{"formula": "IrBiTe", "sg": "#31", "xc": "MACE-MPA-0 (machine-learned potential)", "formation energy from the elements [eV per atom]": -0.2}
{"formula": "InGa2Al3As6", "sg": "#156", "xc": "hybrid DFT (HSE06)", "formation energy from the elements [eV per atom]": -0.5}
{"formula": "TiW2S2Se4", "sg": "#156", "xc": "rev-vdW-DF2", "formation energy from the elements [eV per atom]": -0.8}
{"formula": "In3TiCu2O6", "sg": "#12", "xc": "hybrid DFT (HSE06)", "remark": "doubtful", "formation energy from the elements [eV per atom]": -1.3}
{"formula": "Hf4CAs", "sg": "I41md", "xc": "DFT (r2SCAN)", "formation energy from the elements [eV per atom]": -0.6}
{"formula": "Ba4Sn2As5", "sg": "#10", "xc": "DFT-PBEsol", "formation energy from the elements [eV per atom]": -0.7}
{"formula": "Zr2SnS2Se4", "sg": "P3m1", "xc": "r²SCAN+D3(BJ)", "formation energy from the elements [eV per atom]": -1.3}
{"formula": "MnCo2Ga3", "sg": "#123", "xc": "hybrid DFT (HSE06)", "remark": "doubtful", "formation energy from the elements [eV per atom]": -0.1}
{"formula": "In4AlP2Sb3", "sg": "#5", "xc": "DFT-PBEsol", "formation energy from the elements [eV per atom]": -0.2}
{"formula": "TiNbPd8", "sg": "#83", "xc": "MACE-MPA-0 (machine-learned potential)", "formation energy from the elements [eV per atom]": -0.4}
{"formula": "magnesium silicon nitride (MgSiN2)", "sg": "#8", "xc": "RPA@r²SCAN", "formation energy from the elements [eV per atom]": -1.2}
{"formula": "Pt4Cu3Al", "sg": "#139", "xc": "hybrid DFT (HSE06)", "remark": "doubtful: it includes the strain energy of another functional's geometry", "formation energy from the elements [eV per atom]": -0.6}
{"formula": "PdNiCu3", "sg": "#15", "xc": "hybrid DFT (HSE06)", "remark": "doubtful: it includes the strain energy of another functional's geometry", "formation energy from the elements [eV per atom]": 0.0}
{"formula": "Ca4ZnCu5Sn2", "sg": "#38", "xc": "PET-OMAD-S (machine-learned potential)", "formation energy from the elements [eV per atom]": -0.3}
{"formula": "Mo2Re2S5Te3", "sg": "#156", "xc": "r²SCAN+D3(BJ)", "formation energy from the elements [eV per atom]": -0.4}
{"formula": "Au3In4Sn", "sg": "#99", "xc": "optB88-vdW", "formation energy from the elements [eV per atom]": -0.1}
{"formula": "Ti4FeRh", "sg": "P4/mmm", "xc": "hybrid DFT (HSE06)", "remark": "doubtful: it includes the strain energy of another functional's geometry", "formation energy from the elements [eV per atom]": -0.3}
{"formula": "Sr2CaIrSe6", "sg": "#14", "xc": "MACE-MPA-0 (machine-learned potential)", "formation energy from the elements [eV per atom]": -1.1}
{"formula": "BaInCuS3", "sg": "Cmcm", "xc": "DFT-PBEsol", "formation energy from the elements [eV per atom]": -1.0}
{"formula": "Zr2MoAg", "sg": "#123", "xc": "RPA@r²SCAN", "formation energy from the elements [eV per atom]": -0.1}
{"formula": "Na6CdS4", "sg": "#186", "xc": "PET-OMat-S (machine-learned potential)", "formation energy from the elements [eV per atom]": -1.0}
{"formula": "CaNa2I4", "sg": "#12", "xc": "PET-MAD-S 1.6 (machine-learned potential)", "formation energy from the elements [eV per atom]": -1.7}
{"formula": "Pt3AgGa2", "sg": "#123", "xc": "MS2", "remark": "doubtful: it includes the strain energy of another functional's geometry", "formation energy from the elements [eV per atom]": -0.5}
{"formula": "SnNi3S4", "sg": "#215", "xc": "DFT (LDA)", "formation energy from the elements [eV per atom]": -0.2}